Computed values

Ta3W3SiGe2 (P-6) by r2SCAN-L → density of states within about 0.4 eV of the Fermi energy 0.404 states/eV per atom, mixing enthalpy with respect to P-62m TaWSi and P-62m TaWGe 19.20 meV/atom
RuPtAgAl6 (P4mm) by GGA-PBEsol → density of states within about 0.4 eV of the Fermi energy 0.434 states/eV per atom
TaWMo4Al2 (R-3m) by r2SCAN+SOC → computed E<sub>gap</sub> 0.00 eV
Mg3GaAlN4 (Cc), neutral Mg vacancy (site 3 of 3), 36-atom cell by SCAN+rVV10 (remark: doubtful) → total spin magnetic moment of the cell 0.003 μ_B